DFT results

| Formula | Symmetry | System | Theory | Remark | Result |
|---|---|---|---|---|---|
| TlInTiF$_{6}$ | Cm | - | r²SCAN+U | - | electric field gradient V$_{zz}$ at Ti -0.86 ×10²¹ V/m²; EFG asymmetry parameter η at the Ti site 0.64; size of the Ti NMR quadrupolar coupling C$_{Q}$ 5.13 MHz; highest pure quadrupole resonance frequency of titanium 1.05 MHz |
| Sc$_{4}$AuC$_{2}$P | P$\bar{6}$m2 | - | DFT-HSE06 | - | calculated E$_{gap}$ 0.00 eV |
| Gd2GaSbO7 | Imma | 155Gd Mössbauer spectrum | DFT-r2SCAN | - | ⟨δ⟩ relative to the SmPd$_{3}$ source 0.56 mm/s |
| Ce2SBr2 | R-3m | - | r²SCAN+rVV10 | - | per-atom electron population of the occupied Ce(5d) states 2.0; per-atom electron population of the occupied Ce(4f) states 1.2; centre of gravity of the occupied Ce 4f states with respect to the Fermi energy -0.67 eV; per-atom electron population of the occupied S(3p) states 4.4; centre of gravity of the occupied S 3p states with respect to the Fermi energy -4.94 eV; per-atom electron population of the occupied Br(4p) states 5.3 |
| MnAu2F8 | P-1 | - | r²SCAN+U+rVV10 | - | E$_{form}$ -1.63 eV/atom |
| Ca2Ag4F9 | C2/c | - | DFT-r2SCAN | - | Ag 4d PDOS at E$_{F}$ (states/eV/Ag atom) 0.92; Ca 3d PDOS at E$_{F}$ (states/eV/Ca atom) 0.013; F 2p PDOS at E$_{F}$ (states/eV/F atom) 0.19 |
| Y$_{3}$SbAs$_{2}$ | Immm | - | r²SCAN+rVV10 | metallic, and in good metals electrons carry most of the heat | Pugh's ductility index (B/G) 1.50; v$_{l}$ 5.03 km/s; shear sound velocity 2.99 km/s; v$_{m}$ 3.31 km/s; T$_{Debye}$ 332 K; glass limit of κ$_{lat}$ 0.70 W m⁻¹ K⁻¹ |
| LiMn$_{3}$(HPO$_{4}$)$_{2}$(PO$_{4}$) | C2/c | - | r²SCAN+U | - | E above hull 8 meV/atom; ρ$_{calc}$ 3.40 g cm⁻³ |
| Rh$_{5}$Ga$_{2}$Si | Pbam | - | DFT-r2SCAN | metallic, and in good metals electrons carry most of the heat | Pugh's ductility index (B/G) 2.36; v$_{l}$ 5.81 km/s; shear sound velocity 3.02 km/s; v$_{m}$ 3.38 km/s; T$_{Debye}$ 423 K; glass limit of κ$_{lat}$ 1.2 W m⁻¹ K⁻¹ |
| LiYBe2H8 | P-3m1 | - | DFT-r2SCAN | - | electron mass m* in the basal (ab) plane 0.51 mₑ; m$_{e}$* along c 3.7 mₑ |
| CrPd$_{2}$Au$_{6}$ | C2/m | - | DFT-r2SCAN | - | worst-axis ρ$_{0λ}$ 20.8 ×10⁻¹⁶ Ω m² |
| Ba12SrAg6 | Im-3 | - | DFT-r2SCAN | - | on-site magnetic moment m_Sr 0.07 Bohr magnetons |